Calculations on Er2Ge2O7 (Fd-3m) with a calculation of effective masses (r2SCAN on HSE06's structure, without spin-orbit coupling) yield an average effective mass of holes of 2.48 mₑ, an effective hole mass m$_{h}$* along the direction of smallest mass of 2.48 mₑ, a maximum eigenvalue of the hole effective-mass tensor of 2.48 mₑ, a hole DOS mass of 10.65 mₑ, a VB1–VB2 splitting at the VBM of 0.17 eV and a smallest separation ΔE$_{min}$ to the next band for near-edge hole states of 0.00 eV.